compound; symmetry; method; remark; energy of mixing ΔE_mix (reference states: Cu2GeSe3 and Cu2TiSe3, both in space group Imm2) [meV atom⁻¹]
Cu4TiGeSe6; Cm; PBEsol; doubtful: it relaxed to a cell whose proportions differ from the given one's by over 8%; 1.448